DFT results

r2SCAN predicts that a (0 0 1)-oriented Ag₂Ni₃Sn₂ surface (space group C2/m) (film thickness 10.2 Å) (remark: doubtful: it includes the strain energy of another functional's geometry) has a surface energy γ of 1.14 J m-2.

PBE+D4 predicts that a (1 1 0)-oriented zincblende GaBi surface (film thickness 17.9 Å) (remark: doubtful) has a DOS within ~0.2 eV of EF of 0.059 states/eV per atom.

PBEsol predicts that the (10-10) surface of wurtzite CdS (space group P63mc) (10.7 Å film) has a surface energy γ of 0.39 J m-2.

HSEsol predicts that GeSb₂Te₄ (space group R3m) (remark: doubtful: the step to a band edge, which was taken from another method's bands, may not hold here) has a theoretical Eg of 0.43 eV.

PET-OMat-S (machine-learned potential) predicts that the (1 0 0) surface of VO₂(R) (film thickness 6.8 Å) has a surface energy γ of 1.04 J m-2.

PBE gives a (1 1 0)-oriented CsKSnCl₆ surface (space group F4̄3m) (film thickness 7.4 Å) an electron affinity (EA) of 4.38 eV.

LDA predicts that Si₄GeC₃ (space group P4̄3m) (remark: doubtful) has a DOS within ~0.4 eV of EF of 0.096 states/eV per atom.

WC predicts that rock-salt HfN (space group Fm-3m) has a DOS within ~0.4 eV of EF of 0.298 states/eV per atom.